First-principles data

With r2SCAN, we obtain for MoSi2 (C11b structure) with Si replaced by Ru at the (112)[1-10] STGB (GB solute coverage = 1.22 atoms nm⁻²) a shortest Ru-Si distance of 2.29 Å, a shortest Ru-Mo distance of 2.62 Å, a Bader charge of the Ru solute of -0.61 e and an expansion normal to the boundary, relative to the clean one of 0.01 Å. With r2SCAN, we obtain for Ru substituting for Ti at the (011) twin boundary in C54 TiSi2 (3.53 solute atoms per nm², with a the shortest axis and c the longest) (remark: the solute's site lies off the boundary plane) a shortest Ru-Si distance of 2.47 Å, a Bader charge of the Ru solute of -0.71 e and an expansion normal to the boundary, relative to the clean one of -0.05 Å.